Computed values

Si vacancy near the interface of nitrided SiO2 on Si0.75Ge0.25(110) strained to Si, at a depth of 2.7 Å in the Si<sub>0.75</sub>Ge<sub>0.25</sub> from interface 1, with 2 Ge + 2 Si as nearest neighbors | r²SCAN (remark: one site in one model; one charge is only metastable; the same calculation in HSE06 missed its lab check) | thermodynamic charge-state transition energy (-1/-2) from the valence band top of Si<sub>0.75</sub>Ge<sub>0.25</sub> 0.66 eV
O vacancy close to the interface of a HfO<sub>2</sub>/SiO<sub>2</sub> gate stack on Si<sub>0.75</sub>Ge<sub>0.25</sub>(001) biaxially strained to match Si, in a-SiO<sub>2</sub>, 1.3 Å from Si<sub>0.75</sub>Ge<sub>0.25</sub>/SiO<sub>2</sub> interface 1 at the top Si<sub>0.75</sub>Ge<sub>0.25</sub>(001) surface | r²SCAN (remark: one site in one model; one charge is only metastable; the same calculation in HSE06 missed its lab check) | thermodynamic charge-state transition energy (+2/+1) from the valence band top of Si<sub>0.75</sub>Ge<sub>0.25</sub> -0.09 eV | thermodynamic charge-state transition energy (+2/0) from the valence band top of Si<sub>0.75</sub>Ge<sub>0.25</sub> -0.75 eV | thermodynamic charge-state transition energy (+1/0) from the valence band top of Si<sub>0.75</sub>Ge<sub>0.25</sub> -1.42 eV